Simulation summary

With DFT-HSE06, we obtain for SnHfO4 in P2/c, monoclinic a calculated Eg^dir of 5.25 eV and a calculated band gap with SOC of 5.21 eV.
With r²SCAN+rVV10, we obtain for Bi12SnO19 in R3 a calculated Eg^dir of 2.40 eV.
With HSEsol, we obtain for TiBeCu2Te4 in P-42m, tetragonal a calculated Eg^dir of 1.87 eV, a calculated band gap with SOC of 1.62 eV, a theoretical density of 5.77 g/cc and an energy relative to competing phases of 21 meV atom⁻¹.
With DFT-HSE06, we obtain for ZnBaSbF in P4/nmm, tetragonal a calculated Eg^dir of 0.11 eV and a calculated band gap with SOC of 0.00 eV.
Calculations on Sr2Ce2O5 in Cmcm with r²SCANh yield a calculated Eg^dir of 1.46 eV, a calculated band gap with SOC of 1.30 eV and a theoretical density of 5.83 g/cc.
Calculations on LaSCl (lanthanum sulfochloride) in P4/nmm, tetragonal with DFT-HSE06 yield a calculated Eg^dir of 4.00 eV.
Calculations on ZrIn22Au2Ge8S44 in P-1, triclinic (spin-paired calculation) with r²SCANh yield a calculated Eg^dir of 1.73 eV and a theoretical density of 4.59 g/cc.
With DFT-HSE06, we obtain for AlY2SiSe4 in P-3m1, trigonal a calculated Eg^dir of 1.67 eV, a calculated band gap with SOC of 0.89 eV, a theoretical density of 4.00 g/cc and an energy relative to competing phases of 86 meV atom⁻¹.